According to r2SCAN, La2CuFeO6 (space group P21/c) has a Curie temperature TC of 740 K, a mean-field transition temperature TMF of 959 K, a paramagnetic Curie temperature θp of -432 K, a magnon bandwidth of 471 meV, a spin wave stiffness D of 1120 meV Å² and an exchange constant A of 11 pJ/m.